* ScMn2Al5 (I4/mmm): r²SCAN, from the Fermi surface mean plasma frequency 2.86 eV
* CaAl2As2O7 (R-3c): r2SCAN volume 14 Å³/atom
* Ti3Zn3N (Fd-3m): r²SCAN+rVV10 (remark: the magnetic order is undecided) net magnetic moment 0.0 μB/atom
* Cu2ZnSiTeS3 (Cm): r²SCAN+rVV10 bulk modulus 80 GPa
* NiCu2Zn (P4/mmm): r²SCAN, from the Fermi surface mean plasma frequency 6.00 eV
* Sr3MnTi2O9 (P-3m1): r²SCAN+U bulk modulus 188 GPa
* HfSn2O6 (Pbcn): HSE06 calculated band gap 4.3 eV
* SrMg9Ag3 (C2/m), (041) surface plane: r2SCAN work function 3.6 eV
* Ni3B (Pnma), (201) surface plane, nonmagnetic calculation: PBEsol surface energy 2.7 J/m2
* Hg2CdSeS2 (Cm): r2SCAN formation energy -0.4 eV/atom
* Zr2RuOs (Fm-3m): r2SCAN calculated band gap 0.0 eV
* langbeinite-type Cs2Mg2W3O12: r²SCAN+U, scaled to measurement energy of Mn²⁺'s emission from r2SCAN+U 1.87 eV
* AgGeSiP3 (Cm): r2SCAN calculated band gap 0.0 eV
* ZnTi6N4 (Cmcm): revTPSS density 5.51 g/cm³, states at Fermi level 0.48 per eV per atom
* CaFe2Si2 (I4/mmm): r2SCAN shear modulus 67 GPa, Young's modulus 162 GPa
* Ni3Zn (Pm-3m): r2SCAN net magnetic moment 0.4 μB/atom
* Y2HgO4 (C2/m): r2SCAN bulk modulus 122 GPa
* Sr2Pd (Pnma), (010) surface plane: r2SCAN surface energy 0.5 J/m2
* Bi2ZrO5 (Pnma), Ag_{Bi}: the study of a defect (r²SCAN, against HSE06's band edges, with one trapped carrier's self-interaction removed) defect's formation energy in mid-gap, under the growth that favours it 0.00 eV
* NiGa35N36 (P3m1): r2SCAN formation energy -0.6 eV/atom
* Heusler DyPd2Sn: r2SCAN density 10.74 g/cm³, energy above competing phases 15 meV/atom, states at Fermi level 0.46 per eV per atom
* HfZr3C2 (R-3m), (01-15) surface plane: r2SCAN surface energy 2.3 J/m2
* Zr15VO32 (P1), (02-1) surface plane: r2SCAN surface energy 1.3 J/m2
* ThPb (I41/amd), (112) surface plane: r2SCAN work function 3.7 eV